First-principles data

Calculations on Lu₃Os₄Si₁₃ (Pm3̄n, no. 223) with DFT (r2SCAN) yield a Lu 5d electron count per atom (filled states) of 2.2, a band center ε_5d − EF of occupied Lu states of -3.36 eV, a Lu 4f electron count per atom (filled states) of 14, a band center ε_4f − EF of occupied Lu states of -4.86 eV, an Os 5d electron count per atom (filled states) of 7.3 and a band center ε_5d − EF of occupied Os states of -3.26 eV.
With r2SCAN+rVV10, we obtain for CuTa₂S₄ (P3m1, no. 156) a Cu 3d electron count per atom (filled states) of 9.7, a band center ε_3d − EF of occupied Cu states of -2.85 eV, a Ta 5d electron count per atom (filled states) of 3.9, a S 3p electron count per atom (filled states) of 4.5 and a band center ε_3p − EF of occupied S states of -4.11 eV.
With DFT (r2SCAN), we obtain for Ba₂AgAu₆Sn (C2/m, no. 12) a Ba 5p electron count per atom (filled states) of 6.0, a band center ε_5p − EF of occupied Ba states of -13.98 eV, an Ag 4d electron count per atom (filled states) of 9.9, a band center ε_4d − EF of occupied Ag states of -4.71 eV, an Au 5d electron count per atom (filled states) of 9.8 and a band center ε_5d − EF of occupied Au states of -4.43 eV.
Calculations on K₂CdZrO₄ (P2/m, no. 10) with DFT (r2SCAN) yield a K 3p electron count per atom (filled states) of 5.9, an occupied K 3p band center relative to the valence band maximum of -12.92 eV, a Cd 4d electron count per atom (filled states) of 9.9, an occupied Cd 4d band center relative to the valence band maximum of -6.68 eV, a Zr 4d electron count per atom (filled states) of 1.8 and an occupied Zr 4d band center relative to the valence band maximum of -3.19 eV.
Calculations on TiCu4Sn (F-43m) with DFT (r2SCAN) yield a Sn 5p electron count per atom (filled states) of 3.4 and a band center ε_5p − EF of occupied Sn states of -3.92 eV.
With DFT (r2SCAN), we obtain for LaMg₂Ru (Pnma, no. 62) a La 5d electron count per atom (filled states) of 2.6, a band center ε_5d − EF of occupied La states of -2.18 eV, a La 4f electron count per atom (filled states) of 0.3, a band center ε_4f − EF of occupied La states of -1.72 eV, a Ru 4d electron count per atom (filled states) of 7.7 and a band center ε_4d − EF of occupied Ru states of -2.03 eV.
With DFT (r2SCAN), we obtain for TbHP4O12 (P21/c) an O 2p electron count per atom (filled states) of 5.0 and an occupied O 2p band center relative to the valence band maximum of -2.80 eV.
With DFT (r2SCAN), we obtain for LiRh₂Si₂ (P4/mbm, no. 127) a Rh 4d electron count per atom (filled states) of 8.5, a band center ε_4d − EF of occupied Rh states of -3.76 eV, a Si 3p electron count per atom (filled states) of 2.8 and a band center ε_3p − EF of occupied Si states of -4.85 eV.
Calculations on NaInGa₂Br₈ (P3̄, no. 147) with r2SCAN+rVV10 yield an In 5s electron count per atom (filled states) of 2.0, an occupied In 5s band center relative to the valence band maximum of -1.77 eV, an In 5p electron count per atom (filled states) of 0.6, a Ga 4s electron count per atom (filled states) of 0.9, an occupied Ga 4s band center relative to the valence band maximum of -6.95 eV and a Ga 4p electron count per atom (filled states) of 1.6.
With r2SCAN+rVV10, we obtain for C₃₀H₂₄N₁₀O₂ (P1̄, no. 2) a C 2p electron count per atom (filled states) of 2.6, an occupied C 2p band center relative to the valence band maximum of -5.64 eV, a H 1s electron count per atom (filled states) of 0.6, an occupied H 1s band center relative to the valence band maximum of -6.82 eV, an O 2p electron count per atom (filled states) of 4.7 and an occupied O 2p band center relative to the valence band maximum of -5.05 eV.
With r2SCAN+U, we obtain for BaCaCuO3 (C2/m) a Ba 5p electron count per atom (filled states) of 5.8, an occupied Ba 5p band center relative to the valence band maximum of -11.41 eV, a Cu 3d electron count per atom (filled states) of 9.3, an occupied Cu 3d band center relative to the valence band maximum of -4.00 eV, an O 2p electron count per atom (filled states) of 5.3 and an occupied O 2p band center relative to the valence band maximum of -2.17 eV.
Calculations on Fe₃RhIr₁₂ (P4/mmm, no. 123) with DFT (r2SCAN) yield a Fe 3d electron count per atom (filled states) of 6.5, a band center ε_3d − EF of occupied Fe states of -3.54 eV, a Rh 4d electron count per atom (filled states) of 8.1, a band center ε_4d − EF of occupied Rh states of -3.69 eV, an Ir 5d electron count per atom (filled states) of 7.9 and a band center ε_5d − EF of occupied Ir states of -3.58 eV.
Calculations on NaLi₃U₂Se₆ (C2/m, no. 12) with DFT (r2SCAN) yield a U 6d electron count per atom (filled states) of 2.4, a U 5f electron count per atom (filled states) of 2.9, a band center ε_5f − EF of occupied U states of -1.10 eV, a Se 4p electron count per atom (filled states) of 4.7 and a band center ε_4p − EF of occupied Se states of -2.72 eV.
With DFT (r2SCAN), we obtain for SrO (P6₃/mmc, no. 194) an O 2p electron count per atom (filled states) of 5.4 and an occupied O 2p band center relative to the valence band maximum of -0.92 eV.
With r2SCAN+rVV10, we obtain for AuSiTe (C2/m) a Te 5p electron count per atom (filled states) of 4.2 and a band center ε_5p − EF of occupied Te states of -3.34 eV.
Calculations on LiCuMn₂O₆ (Cm, no. 8) with r2SCAN+U yield a Cu 3d electron count per atom (filled states) of 9.1, an occupied Cu 3d band center relative to the valence band maximum of -3.89 eV, a Mn 3d electron count per atom (filled states) of 4.8, an occupied Mn 3d band center relative to the valence band maximum of -3.69 eV, an O 2p electron count per atom (filled states) of 4.9 and an occupied O 2p band center relative to the valence band maximum of -2.75 eV.
Calculations on CrV₃Se₆ (P1̄, no. 2) with DFT (r2SCAN) yield a Cr 3d electron count per atom (filled states) of 4.8, a band center ε_3d − EF of occupied Cr states of -2.65 eV, a V 3d electron count per atom (filled states) of 3.7, a band center ε_3d − EF of occupied V states of -1.96 eV, a Se 4p electron count per atom (filled states) of 4.6 and a band center ε_4p − EF of occupied Se states of -3.33 eV.
Calculations on C₇H₇LaN₂O₈ (P1̄, no. 2) with r2SCAN+rVV10 yield a La 5d electron count per atom (filled states) of 1.1, an occupied La 5d band center relative to the valence band maximum of -3.37 eV, a La 4f electron count per atom (filled states) of 0.2, an occupied La 4f band center relative to the valence band maximum of -2.13 eV, a C 2p electron count per atom (filled states) of 2.3 and an occupied C 2p band center relative to the valence band maximum of -5.55 eV.
Calculations on AuSbO₄ (Cc, no. 9) with DFT (r2SCAN) yield an Au 5d electron count per atom (filled states) of 8.8, an occupied Au 5d band center relative to the valence band maximum of -3.79 eV, a Sb 5s electron count per atom (filled states) of 0.7, an occupied Sb 5s band center relative to the valence band maximum of -9.08 eV, a Sb 5p electron count per atom (filled states) of 1.1 and an occupied Sb 5p band center relative to the valence band maximum of -5.69 eV.
Calculations on TlPuSn₂I₈ (P2/m, no. 10) with r2SCAN+U yield a Sn 5s electron count per atom (filled states) of 2.0, an occupied Sn 5s band center relative to the valence band maximum of -5.66 eV, a Sn 5p electron count per atom (filled states) of 1.6, an I 5p electron count per atom (filled states) of 5.2 and an occupied I 5p band center relative to the valence band maximum of -1.92 eV.
Calculations on orthorhombic CsMgH₃ with DFT (r2SCAN) yield a Cs 5p electron count per atom (filled states) of 6.0, an occupied Cs 5p band center relative to the valence band maximum of -7.86 eV, a H 1s electron count per atom (filled states) of 1.7 and an occupied H 1s band center relative to the valence band maximum of -1.69 eV.
Calculations on Sc₄GePSe₂ (P2/m, no. 10) with DFT (r2SCAN) yield a Sc 3d electron count per atom (filled states) of 1.8, a band center ε_3d − EF of occupied Sc states of -3.03 eV, a Ge 4s electron count per atom (filled states) of 1.4, a band center ε_4s − EF of occupied Ge states of -8.71 eV, a Ge 4p electron count per atom (filled states) of 3.4 and a band center ε_4p − EF of occupied Ge states of -2.14 eV.
With r2SCAN+rVV10, we obtain for NiCr₂Te₆ (P3̄1m, no. 162) a Te 5p electron count per atom (filled states) of 4.3 and a band center ε_5p − EF of occupied Te states of -2.81 eV.
With r2SCAN+U+rVV10, we obtain for C₂H₆CoO₆ (P2₁/c, no. 14) a Co 3d electron count per atom (filled states) of 7.2, an occupied Co 3d band center relative to the valence band maximum of -2.05 eV, a H 1s electron count per atom (filled states) of 0.5, an occupied H 1s band center relative to the valence band maximum of -6.84 eV, a C 2p electron count per atom (filled states) of 2.0 and an occupied C 2p band center relative to the valence band maximum of -6.57 eV.
Calculations on BiCdS₂Cl (Pnma, no. 62) with DFT (r2SCAN) yield a Bi 6s electron count per atom (filled states) of 1.9, an occupied Bi 6s band center relative to the valence band maximum of -9.72 eV, a Bi 6p electron count per atom (filled states) of 2.2, a Cd 4d electron count per atom (filled states) of 10, an occupied Cd 4d band center relative to the valence band maximum of -7.49 eV and a S 3p electron count per atom (filled states) of 4.8.
Calculations on Sr2Pt7Al12 (P-6) with DFT (r2SCAN) yield a Pt 5d electron count per atom (filled states) of 9.1, a band center ε_5d − EF of occupied Pt states of -4.17 eV, an Al 3p electron count per atom (filled states) of 2.2 and a band center ε_3p − EF of occupied Al states of -3.90 eV.
Calculations on Pt₄Cu₅Ge (P1̄, no. 2) with DFT (r2SCAN) yield a Pt 5d electron count per atom (filled states) of 9.1, a band center ε_5d − EF of occupied Pt states of -3.48 eV, a Cu 3d electron count per atom (filled states) of 9.8, a band center ε_3d − EF of occupied Cu states of -2.64 eV, a Ge 4s electron count per atom (filled states) of 1.5 and a band center ε_4s − EF of occupied Ge states of -9.81 eV.
Calculations on Te17Se12 (P1) with r2SCAN+rVV10 yield a Te 5s electron count per atom (filled states) of 1.9, an occupied Te 5s band center relative to the valence band maximum of -11.18 eV, a Te 5p electron count per atom (filled states) of 3.9, an occupied Te 5p band center relative to the valence band maximum of -2.98 eV, a Se 4p electron count per atom (filled states) of 4.3 and an occupied Se 4p band center relative to the valence band maximum of -3.02 eV.
With r2SCAN+rVV10, we obtain for K₃Ce₂ZrSe₆ (C2/m, no. 12) a K 3p electron count per atom (filled states) of 6.0, an occupied K 3p band center relative to the valence band maximum of -15.03 eV, a Ce 5d electron count per atom (filled states) of 1.8, a Ce 4f electron count per atom (filled states) of 1.3, an occupied Ce 4f band center relative to the valence band maximum of -0.56 eV and a Zr 4d electron count per atom (filled states) of 2.7.
Calculations on K11LiMn4O16 (I-42m) with r2SCAN+U yield a K 3p electron count per atom (filled states) of 5.9, an occupied K 3p band center relative to the valence band maximum of -12.89 eV, a Mn 3d electron count per atom (filled states) of 4.8, an occupied Mn 3d band center relative to the valence band maximum of -4.24 eV, an O 2p electron count per atom (filled states) of 5.0 and an occupied O 2p band center relative to the valence band maximum of -2.70 eV.
With DFT (r2SCAN), we obtain for Cs₃Ge₉(NH₃)₂ (P2₁/c, no. 14) a Cs 5p electron count per atom (filled states) of 6.0, an occupied Cs 5p band center relative to the valence band maximum of -9.21 eV, a Ge 4s electron count per atom (filled states) of 1.6, an occupied Ge 4s band center relative to the valence band maximum of -7.07 eV, a Ge 4p electron count per atom (filled states) of 2.6 and an occupied Ge 4p band center relative to the valence band maximum of -2.25 eV.
Calculations on Th2Ni4ZnSi3 (P-4m2) with DFT (r2SCAN) yield a Zn 3d electron count per atom (filled states) of 9.9, a band center ε_3d − EF of occupied Zn states of -7.49 eV, a Si 3p electron count per atom (filled states) of 3.0 and a band center ε_3p − EF of occupied Si states of -3.26 eV.